## N_O defect in amorphous InGaZnO4 with a low mass density of 5.53 g cm⁻³, host O site with Ga/Zn/In/In neighbours originally at 1.86/1.94/2.32/2.40 Å
DD-PBE0 results
remark: a learned potential made the glass; not checked against measurements, and a related check on crystals missed; one site in one model
reaction energy of filling the O vacancy (negative if favourable) (from ½N2, charge 0 when empty and -1 when filled, Fermi level at the conduction band minimum): -0.23 eV
reaction energy of filling the O vacancy (negative if favourable) (from ½N2, charge +2 when empty and -1 when filled, Fermi level at the conduction band minimum): -1.29 eV

## gas-phase bond fission of SiHFBr2 yielding SiFBr2 + H
B2GP-PLYP-D3(BJ)//ωB97X-D3(BJ) results
remark: not checked against measurements
bond dissociation energy at 0 K: 3.79 eV

## acetic acid adsorbed on TiN(111), with a full layer of NH in the places of the next N, molecular adsorption, coverage 1.08 nm⁻²
r2SCAN+rVV10 results
remark: not checked against measurements; an idealized termination
adsorption energy (negative if bound): -0.57 eV

## antipolar orthorhombic (Pbca) ZrO2 with Ce on 12.5% of the cation sites, with the dopants clustered on neighbouring sites, relaxed lattice, Zr28Ce4O64 simulation cell
r2SCAN+rVV10 results
effective coordination number of Ce: 6.8
mean bond length of Ce: 2.271 Å
effective coordination number of Zr: 6.8
mean bond length of Zr: 2.154 Å
effective coordination number of O: 3.4
mean bond length of O: 2.163 Å

## monoclinic HfO2 in P21/c, Si on Hf's site next to a vacancy of O, charge -1, spin 1/2, on the O site with 3 Hf at a mean 2.08 Å, about C1 symmetry, nucleus: Hf with 6 O at 2.02 to 2.27 Å and 1 Si at 2.75 Å, 2.75 Å from the atom with the most spin
HSE06 results
net spin on the atom (in its Voronoi cell): 0.144 electrons
net s spin on the atom (in its PAW sphere): 0.002 electrons
net p spin on the atom (in its PAW sphere): 0.005 electrons
net d spin on the atom (in its PAW sphere): 0.104 electrons

## elementary step Ir(CH2CHCH2)(CO)3* + * → Ir(CH2CCH2)(CO)3* + H* on Ir(211)
r2SCAN+rVV10//rev-vdW-DF2 results
remark: the same calculation in rev-vdW-DF2 missed its lab check; it probably has a faster way to split
activation barrier from the adsorbed reactant: 0.02 eV
energy of the transition state relative to the gas-phase reactant: -4.69 eV

## a-GaZnO (Ga:Zn = 2:1), O atom (bonded to 1 Ga and 2 Zn at 1.80 to 1.93 Å) (the highest in coupling of 3 such), quenched structure 2, no defects
r2SCAN with semicore states results
remark: such values missed their lab check; a learned potential made the glass
quadrupole coupling C_Q of ¹⁷O: 5.85 MHz

## zinc-blende aluminum phosphide in F-43m, Ti(Al), using elemental reference phases for the atomic chemical potentials
rev-vdW-DF2 with HSE06 band edges results
remark: not checked against measurements
formation energy with Fermi level in mid gap: 0.89 eV
most stable charge with Fermi level in mid gap: 1 e

## gaseous Rh(Me-amd)(CO), name: carbonyl(N,N'-dimethylacetamidinato)rhodium
binary-encounter-Bethe (BEB) theory on Hartree-Fock orbitals with an ωB97M-V threshold results
remark: not checked against measurements; Hartree-Fock's electronic state may differ from DFT's
electron-impact ionization rate coefficient (Maxwellian electrons, kT = 2 eV): 9.9e-16 m³/s
electron-impact ionization rate coefficient (Maxwellian electrons, kT = 3 eV): 5.8e-15 m³/s
electron-impact ionization rate coefficient (Maxwellian electrons, kT = 5 eV): 3.2e-14 m³/s
electron-impact ionization rate coefficient (Maxwellian electrons, kT = 10 eV): 1.5e-13 m³/s

## gaseous InMe2(GeH3), name: (germyl)dimethylindium
B2GP-PLYP-D3(BJ)//ωB97X-D3(BJ) results
remark: not checked against measurements
vertical ionization energy: 8.71 eV
adiabatic ionization energy: 7.82 eV
vertical electron affinity: 0.08 eV
adiabatic electron affinity: 0.67 eV
anion vertical detachment energy: 1.42 eV

## silver in Fm-3m, free-standing 0.48 nm diameter [110] nanowire, 3 atoms per period
PBEsol + non-self-consistent spin-orbit coupling on rescaled r2SCAN geometries results
density of states at the Fermi level: 0.542 states/(eV atom)

## a Si dangling bond (backed by two Si and one O) near the interface of HfO2/SiO2 on Si(001), 0.6 Å into the Si from interface 1, the upper (001) face of Si against SiO2, total charge 0, reaction: Si• + HF → Si-F + H
r2SCAN+rVV10 results
remark: one path at one site in one model; the released atom ends up bonded, not free; not checked against measurements
energy of the initial state relative to the neutral dangling bond alone and HF in the gas: -1.15 eV
energy of the transition state relative to the neutral dangling bond alone and HF in the gas: 0.56 eV
energy of the final state relative to the neutral dangling bond alone and HF in the gas: -1.13 eV
reaction energy from separated reactants to separated products: -0.21 eV